According to harmonic transition-state theory on optB88-vdW//rev-vdW-DF2, the dissociation of NHNH* into NHN* and H* on N-terminated ε-TaN(10$\bar{1}$1) (remark: the same calculation in rev-vdW-DF2 missed its lab check on barriers) has a decadic logarithm of the forward rate coefficient in s⁻¹ at 200 °C of 0.5, a decadic logarithm of the forward rate coefficient in s⁻¹ at 300 °C of 2.7, a decadic logarithm of the forward rate coefficient in s⁻¹ at 400 °C of 4.3, a 300 °C reverse rate constant per site at unit coverages, log10(k/s⁻¹) of -1.7 and a log10 of the reactive uptake coefficient per gas-surface collision at T = 300 °C of 0.0.